DFT results

When Ge2S3Sc6Si (space group C2/m) is calculated with DFT (r2SCAN), the nearest neighbours (Sc–Si) is 2.67 Å, the nearest neighbours (Sc–Ge) is 2.69 Å and the nearest neighbours (Sc–S) is 2.69 Å. When orthorhombic Ge2Sr is calculated with DFT (r2SCAN), the nearest neighbours (Ge–Ge) is 2.53 Å and the nearest neighbours (Sr–Ge) is 3.24 Å. We ran DFT (r2SCAN) on Hf2Nb2O13Pb4 (space group P1) and found that its nearest neighbours (Nb–O) is 1.87 Å, its nearest neighbours (Hf–O) is 2.05 Å and its nearest neighbours (Pb–O) is 2.30 Å. When Cl6Fr2HoNa (space group Fm-3m) is calculated with r2SCAN+rVV10, the nearest neighbours (Ho–Cl) is 2.61 Å, the nearest neighbours (Na–Cl) is 2.73 Å and the nearest neighbours (Fr–Cl) is 3.77 Å. We ran DFT (r2SCAN) on LaO12P2STa (space group Cc) and found that its nearest neighbours (S–O) is 1.45 Å, its nearest neighbours (P–O) is 1.49 Å, its nearest neighbours (Ta–O) is 1.91 Å and its nearest neighbours (La–O) is 2.30 Å. When Al7Pd16Y6 (space group Fm-3m) is calculated with DFT (r2SCAN), the nearest neighbours (Pd–Al) is 2.58 Å and the nearest neighbours (Y–Pd) is 3.01 Å. When Cu2La2Mg3 (space group C2/m) is calculated with DFT (r2SCAN), the nearest neighbours (Cu–Cu) is 2.47 Å, the nearest neighbours (Mg–Cu) is 2.70 Å and the nearest neighbours (La–Cu) is 2.89 Å. We ran DFT (r2SCAN) on Au2Cu6Zn (space group C2/m) and found that its nearest neighbours (Cu–Cu) is 2.41 Å, its nearest neighbours (Cu–Zn) is 2.50 Å and its nearest neighbours (Au–Zn) is 2.61 Å. When monoclinic CsH2O4P (space group P2_1/m) is calculated with DFT (r2SCAN), the nearest neighbours (H–O) is 1.00 Å, the nearest neighbours (P–O) is 1.50 Å and the nearest neighbours (Cs–O) is 3.14 Å. We ran DFT (r2SCAN) on Bi2Rh2Sr (space group P2_1/m) and found that its nearest neighbours (Rh–Bi) is 2.69 Å and its nearest neighbours (Sr–Rh) is 3.19 Å. When La3Ag2Ga (space group P-3m1) is calculated with DFT (r2SCAN), the nearest neighbours (La–Ga) is 3.26 Å and the nearest neighbours (La–Ag) is 3.27 Å. When Y(CH3ON)2(HCO2)3 (space group C2) is calculated with DFT (r2SCAN), the nearest neighbours (N–H) is 1.01 Å, the nearest neighbours (H–C) is 1.09 Å, the nearest neighbours (C–O) is 1.25 Å and the nearest neighbours (Y–O) is 2.31 Å. When Mg14YZr (space group Pm) is calculated with DFT (r2SCAN), the nearest neighbours (Mg–Mg) is 3.01 Å, the nearest neighbours (Mg–Zr) is 3.12 Å and the nearest neighbours (Y–Zr) is 3.14 Å. When MnO12Sc6 (space group R-3) is calculated with r2SCAN+U, the nearest neighbours (Mn–O) is 1.91 Å and the nearest neighbours (Sc–O) is 2.08 Å. When AuCaGe2Pt (space group P4/nmm) is calculated with DFT (r2SCAN), the nearest neighbours (Pt–Ge) is 2.43 Å, the nearest neighbours (Au–Ge) is 2.63 Å and the nearest neighbours (Ca–Ge) is 3.29 Å. When HfRhY (space group Imma) is calculated with DFT (r2SCAN), the nearest neighbours (Hf–Rh) is 2.77 Å and the nearest neighbours (Y–Rh) is 2.93 Å. When α-MnCl2·4H2O is calculated with r2SCAN+U+rVV10, the nearest neighbours (O–H) is 0.97 Å, the nearest neighbours (H–Cl) is 2.13 Å and the nearest neighbours (Mn–O) is 2.17 Å. When Ni5Sc4Zn (space group P4/mmm) is calculated with DFT (r2SCAN), the nearest neighbours (Ni–Ni) is 2.52 Å, the nearest neighbours (Ni–Zn) is 2.54 Å and the nearest neighbours (Sc–Ni) is 2.70 Å. We ran DFT (r2SCAN) on Cr3Rh3S8 (space group P-1) and found that its nearest neighbours (Cr–S) is 2.34 Å and its nearest neighbours (Rh–S) is 2.34 Å. We ran DFT (r2SCAN) on C2SZnZr4 (space group P-6m2) and found that its nearest neighbours (Zr–C) is 2.31 Å, its nearest neighbours (Zr–S) is 2.68 Å and its nearest neighbours (Zr–Zn) is 3.01 Å. When BiCl5Hg4S2 (space group P2_1) is calculated with r2SCAN+rVV10, the nearest neighbours (Hg–S) is 2.37 Å and the nearest neighbours (Bi–Cl) is 2.65 Å. When Ag2CaSn (space group Fm-3m) is calculated with DFT (r2SCAN), the nearest neighbours (Ag–Sn) is 3.03 Å and the nearest neighbours (Ca–Ag) is 3.03 Å. We ran DFT (r2SCAN) on Ag4Au4Ca (space group I4/mmm) and found that its nearest neighbours (Ag–Ag) is 2.84 Å, its nearest neighbours (Au–Au) is 2.92 Å and its nearest neighbours (Ca–Ag) is 3.00 Å. We ran r2SCAN+rVV10 on Cd2SiS4 (space group I-42m) and found that its nearest neighbours (Si–S) is 2.13 Å and its nearest neighbours (Cd–S) is 2.53 Å.